HSE06 ΔSCF on r²SCAN+rVV10 geometries gives an F atom (in C4F6; bonded to C; F-C 1.31 Å; one of 2 alike) of reacted hexafluorobutadiene (inserted into a surface Si-O bond) on dehydrated amorphous SiO₂ surface exposing strained silicon atoms and bearing 1.4 free OH groups per square nanometer (adsorbate coverage of 0.69 per nm²) (remark: not checked against measurements; one small patch, and a learned potential made the glass; the surface is metastable, as it has a lower form; other products may be lower) a ΔBE(F 1s) vs. F bonded to C at 1.31 Å in C₄F₆(g) of -0.63 eV.
PBEsol ΔSCF on r²SCAN+rVV10 geometries gives an F atom (bonded to C; F-C 1.31 Å) of intact adsorbed hexafluorobutadiene on surface-hydroxylated m-HfO₂(1̄11) (2.3 OH_t and 2.3 OH_br per nm²) (adsorbate coverage of 0.76 per nm²) (remark: not checked against measurements; a bond of the surface opens) a ΔBE(F 1s) vs. F bonded to C at 1.31 Å in C₄F₆(g) of -1.49 eV.